Computed values

Ta–V<sub>O</sub> pair (threefold O site) in HfO<sub>2</sub> at Δμ(O) = −1 eV | VASP (PBEsol, Makov-Payne) (remark: Fermi level 2 eV below the conduction edge) | energy cost of forming the defect 4.79 eV